Calculated properties

| formula | symmetry | case | experimental value | functional | theoretical energy band gap [eV] |
|---|---|---|---|---|---|
| Ge | C2/m | - | - | HSE06 hybrid DFT | 0.00 |
| α-cristobalite BeF2(0 0 1) surface | P4_12_12 | 5.0 Å thick film | - | HSE06 hybrid DFT | 9.21 |
| La4CoSb2 | Cmmm | - | - | HISS+SOC | 0.00 |
| TaW4 | I4/m | - | - | r²SCAN+SOC | 0.00 |
| MgAu2Ga(10-10) surface | P6_3/mmc | 3.8 Å thick film | - | r²SCAN+SOC | 0.00 |
| Ga3Al2P2Sb3 | Cm | (010) surface, 4.1 Å film | - | r2SCAN meta-GGA | 1.77 |
| Ge2SeTe | R3m | ultrathin sheet, number of layers: 2 | - | rev-vdW-DF2 | 0.00 |
| Sc4PtNi3(11-20) surface | R-3m | 6.7 Å thick film | - | HSE12s | 0.00 |
| Mg3Y2Cu | P63/mmc | (10-10) surface, 5.1 Å film | - | HSE06 hybrid DFT | 0.00 |
| HfTiN2 | Pmmn | - | - | r2SCAN meta-GGA | 0.00 |
| Ta4GeSi | - | (101) film, about 8 Å thick, with Pb for the outermost Ge | - | HSE12s+SOC | 0.00 |
| Y5GeTe4 | - | slab model of the (001) surface, ~9 Å thick, outermost Y replaced by La | - | HSE06 hybrid DFT | 0.00 |
| Y4Co4Ga(0 1 0) surface | C2/m | 6.0 Å thick film | - | HSE06 hybrid DFT | 0.00 |
| Al4GaB5P8As2 | Cm | - | - | r2SCAN meta-GGA | 0.34 |
| NbSeSI2 | P-1 | ultrathin sheet, number of layers: 2 | - | HSE06+D3 | 2.30 |
| SrTaNiAs2 | F222 | - | - | HSE06 hybrid DFT | 0.00 |
| YRuSi(1 0 0) surface | P4/nmm | 10.4 Å thick film | - | HISS | 0.00 |
| NiCu2Si(1 0 0) surface | I-4m2 | 3.6 Å thick film | - | DFT (PBEsol) | 0.00 |
| NbCo6Al5 | Cmmm | - | - | HSE06 hybrid DFT | 0.00 |
| Ga3AlPSb3 | - | slab model of the (11-20) surface, around 8 Å in thickness, indices relative to the ordered structure's axes, outermost Sb exchanged for As | - | HSE06 hybrid DFT | 1.73 |
| Ti4In2C(0 0 1) surface | I4_1/amd | 6.4 Å thick film | - | DFT-LDA | 0.00 |
| CrRu5 | Cm | (010) surface, 4.0 Å film | - | DFT (PBEsol) | 0.00 |
| AuAgCuIn(11-20) surface | P3m1 | 8.9 Å thick film | - | HSE06 hybrid DFT | 0.00 |
| LaPt | Fm-3m | - | LaPt (Cmcm): band gap 0 eV (a metal, no gap) | vdW-DF-cx | 0.00 |